[DFT (PBEsol)] Zr2ZnAl (No. 139), (100) surface plane, 8.6 Å slab: work function = 3.80 eV